Simulation summary

Crystal	Symmetry	Method	Remark	Energy of mixing from Zn2Cd2SSeTe2 and Mg2Zn2SSeTe2 in the P-4 structure [meV/atom]
Mg3Zn4CdS2Se2Te4	P1	MN15	doubtful: it includes the strain energy of another functional's geometry	-1.034
MgZn2CdSSeTe2	P1	HSE06	-	-0.527